Q: What does PET-MAD (a learned potential) give for the boron atom moving along the Si⁰–Si³⁺–O pathway in model A of the interface between (110) silicon and SiO2 (entry 1, with Si–Si distance 2.33 Å and Si–O–Si angle 125°)?
A: The reaction energy ΔE for the diffusion step is -0.630 eV and the energy barrier for the hop is 1.63 eV.